CoFe<sub>2</sub> [No. 139], neutral Co vacancy, 27 atoms per supercell; r2SCAN meta-GGA; mean outward shift of the defect site's first shell of neighbours: -0.076 Å; largest shift of a host atom: 0.076 Å